With PBEsol, we obtain for the tetragonal CrAl8 (001) surface (I4/mmm) (thickness t = 5.9 Å) a vacuum work function of 4.48 eV. Calculations on the hexagonal MgYAl (10-10) surface (P-62m) (thickness t = 6.3 Å) with HSE06 yield a vacuum work function of 2.84 eV.